Task: estimate the DFT (r2SCAN) result for the H–Zn complex (H_i–Zn_Al) in aluminum nitride (AlN) (charge 0, C3v symmetry, local vibrational mode: the only one, mainly a stretch of N-H).
Answer: isotope shift of the harmonic wavenumber (D in place of the defect's H) -954.8 cm-1, harmonic H/D wavenumber ratio (D in place of the defect's H) 1.376 and isotope shift of the harmonic wavenumber (¹⁵N in place of ¹⁴N at an N 1.01 Å from the defect's H) -6.2 cm-1